Calculated properties

Within r²SCAN+rVV10, m-phase ZrO2 (P21/c) containing magnesium at 6.25% and tungsten at 6.25% of all cations (stress-free, one quasi-random Zr28Mg2W2O64 cell) is found to have an ECN of Mg of 5.6, a mean Mg bond length of 2.117 Å, an ECN of Zr of 6.6, a mean Zr bond length of 2.136 Å, an ECN of W of 6.4 and a mean W bond length of 1.971 Å.

Within RPBE-D3//r²SCAN+rVV10, CO on the hydrogen-terminated diamond (111) surface (one H per top-layer C atom) (coverage 1.14 per nm², intact) (remark: not checked against measurements) is found to have an adsorption energy (negative if bound) of -0.11 eV.

oxygen vacancy with incorporated sulfur near the interface between amorphous Al2O3 and the amorphous InGaZnO4 beneath it (0.2 Å into the amorphous InGaZnO4 from interface 1) was studied in DFT (r2SCAN) (remark: one site in one model; a lower structure may be missing; the passivant doesn't stay bonded at the defect; includes a wider rearrangement of the stack; an unsure charge correction; its depth differs with its charge; not checked against measurements), where its Eb(S) at EF = EV of a-InGaZnO4 (vs. free S atom, Eb > 0 means bound) equals 7.13 eV and its dissociation energy for release of a free S atom, EF at midgap of a-InGaZnO4 equals 4.11 eV.

Within DFT (r2SCAN), an O atom (bonded to 1 Ga and 3 Zn; 3.88 Å from the defect) at interstitial H (charge -1; as a hydroxyl; nearest metals Zn at 2.5 Å, Zn at 2.5 Å, Zn at 2.5 Å, Zn at 2.8 Å and Ga at 3.2 Å) in amorphous InGaZnO_x (In/Ga/Zn molar ratio 1/1/4) (remark: such values missed their lab check; a learned potential made the glass; it may ionize in a larger cell; metals trap two of the electrons, and in HSE06 such forms are almost never as stable as charge +1) is found to have a C_Q (e²qQ/h) of ¹⁷O of 2.43 MHz and an EFG asymmetry parameter η of 0.73.

Within r²SCAN+rVV10, the reaction Si2H5* → SiH(SiH3)* + H* (decomposition of an adsorbed fragment; the group's H moves to a surface Ge atom that is bonded to its site, and its Si atom bonds to a surface Ge atom that is bonded to its site) at neighbouring atoms of two dimers in one row (Ge-Si2H5 and Ge-H) on otherwise clean Ge(001)-2×1 (2.56 nm² cell) (remark: this method missed its lab check on barriers; a state with two lone dangling bonds may have a lower, spin-polarized form) is found to have an activation barrier from the start of the path of 0.63 eV and an energy barrier of the reverse step of 0.48 eV.

An O atom (bonded to 3 In and 1 Ga; 3.72 Å from the defect) at interstitial H (charge -1; as a hydroxyl; nearest metals Ga at 2.3 Å, Ga at 2.6 Å, In at 2.6 Å, In at 2.9 Å and Ga at 3.1 Å) in amorphous indium-gallium oxide (1:1 In:Ga) was studied in LAK on r²SCAN geometries (remark: such values missed their lab check; a learned potential made the glass; metals trap two of the electrons, and in HSE06 such forms are almost never as stable as charge +1; includes a lasting rearrangement of the glass), where its C_Q (e²qQ/h) of ¹⁷O equals 1.98 MHz.

Within binary-encounter-Bethe (BEB) theory on G0W0 levels//ωB97X-D3(BJ), gaseous TeMe(CF3) (name: methyl(trifluoromethyl)tellurium) (remark: not checked against measurements) is found to have a k_ion (Maxwellian electrons, kBT = 2 eV) of 5e-16 m³/s, a k_ion (Maxwellian electrons, kBT = 3 eV) of 3.2e-15 m³/s, a k_ion (Maxwellian electrons, kBT = 5 eV) of 1.8e-14 m³/s and a k_ion (Maxwellian electrons, kBT = 10 eV) of 8.6e-14 m³/s.

Within optB86b-vdW, an antiparallel bilayer in AbC BaC stacking made of CdI2-type ZnBr2 lying on ZrSe2 (sites lettered from the bottom, anions in capitals, strained to a common lattice) (remark: not checked against measurements; sensitive to the choice of valence shells) is found to have a relative energy ΔE (reference: AbC AcB stacking) of 10.88 meV per unit cell and a vertical distance between the nearest atomic planes of adjacent layers of 3.211 Å.

The reaction Al-O + NH3 → Al-NH2 + H-O of one molecule with one Al-O bond in Al3O3N in non-crystalline form (lowest found in a search over such bonds) was studied in rev-vdW-DF2 on r²SCAN+rVV10 geometries (remark: the same calculation in r2SCAN+rVV10 missed its lab check on reaction energies; a learned potential made the glass; the search is unsure in glasses with a metal; the attacked bond doesn't fully break), where its reaction energy relative to the gas-phase molecule and the pristine glass (negative = exothermic) equals 0.40 eV.

Within HSE06-D3(BJ)//r²SCAN+rVV10, the etch reaction GaF3(s) + en(g) → GaF3(en)(g) (en = ethylenediamine) of GaF3 (bulk) in R-3c (remark: only r2SCAN+rVV10 has a lab check's verdict) is found to have an overall reaction energy per removed atom of 0.52 eV.

Within RPBE, a single Ni adatom at a close-packed step on vicinal Ta(110) is found to have an E(step foot) − E(terrace) of -0.384 eV.

Within ωB97M-V/SMD//B3LYP-D4, INT2 for W–O bond cleavage in WO2(OH)-OWO2OH (WO3 cluster model) by aqueous HF2⁻ (6 further explicit waters, etchant at 1 mol/L, a path on which the metal first binds the new group; at this point: with the bond whole and a new group other than water on the metal) is found to have a W(central)–O(leaving) Wiberg index of 0.79, a net atomic charge of the tungsten centre from intrinsic atomic orbitals of 2.13 e and a q_IAO(leaving O) of -0.82 e.